We ran SevenNet-0 (machine-learned potential) on monoclinic Cd2Hg3ZnS6 in No. 8 and found that its bulk modulus is 52 GPa.

When trigonal ZrHf2SSe5 in No. 156 is calculated with rVV10, the bulk modulus is 36 GPa.